Formula & Symmetry & Case & Method & Remark & Result \\
\hline
MgNi$_{2}$ & Pnma, No. 62 & - & r2SCAN & - & density of states within about 0.4 eV of the Fermi level 0.914 states/eV per atom \\
YTiF6 & Fm-3m & - & PBEsol & - & volume 17.5 Å³/atom \\
TiVPtSe$_{6}$ & Cm, No. 8 & - & rev-vdW-DF2 & - & net magnetic moment 0.11 μB/atom \\
Ru3Cu2Co2 & C2/m & - & MACE-MPA-0 (machine-learned potential) & - & formation energy 0.22 eV/atom \\
YbH$_{4}$As$_{2}$ & I4$_{1}$/amd, No. 141 & - & DD-r²SCANH & 4f levels left out & calculated band gap 3.41 eV \\
In$_{2}$TiF$_{6}$ & P$\bar{3}$m1, No. 164 & +1.6% uniaxial strain along [1-100] & r2SCAN & - & calculated band gap 2.58 eV \\
In$_{5}$AlNAs$_{5}$ & Cm, No. 8 & - & r2SCAN & - & formation energy -0.32 eV/atom \\
TiSe$_{2}$ (titanium(IV) selenide) & R$\bar{3}$m, No. 166 & - & r²SCAN+rVV10 & - & mean Fermi velocity 3.601 10⁵ m/s \\